When monoclinic Na2SnO3 [C2/c, #15] is calculated with HISS, the computed E_gap is 4.60 eV.
We ran HSE on monoclinic Mg2CdZnO4 [Cm, #8] (+0.5% biaxial strain in the (001) plane) and found that its computed E_gap is 2.95 eV.
When tetragonal Cu2InAlS4 [I-42m, #121] (on the lattice of Cu2GaAlS4) is calculated with evGW@r²SCAN, the computed E_gap is 1.91 eV.
When Cs4BeSb2 [R-3m] is calculated with GGA-PBEsol, the computed E_gap is 1.10 eV.
When tetragonal ordered Cd0.25Hg0.75Se [I-42m, #121] is calculated with SOGGA, the computed E_gap is 0.00 eV.
When Nb6MoRh [Cmmm] is calculated with HISS, the computed E_gap is 0.00 eV.
When rhombohedral Na2PbHgCl6 [R3, #146] (+0.75% uniaxial strain along [1-100]) is calculated with LDA, the computed E_gap is 2.67 eV.
When NiAs-type NbS (-1% uniaxial strain along [1-100]) is calculated with HSE, the computed E_gap is 0.00 eV.
We ran HSE06+D3 on rhombohedral CaAgSeI [R-3m, #166] and found that its computed E_gap is 2.52 eV.
When monoclinic Ba4Si2Se7S [Pm, #6] is calculated with rev-vdW-DF2, the computed E_gap is 2.37 eV.
We ran PBEsol+DMFT on rhombohedral BiFeO3 [R3c] and found that its computed E_gap is 3.02 eV.
We ran HSE06+D3(BJ) on orthorhombic SiS2 (-2.25% uniaxial strain along [010]) and found that its computed E_gap is 3.89 eV.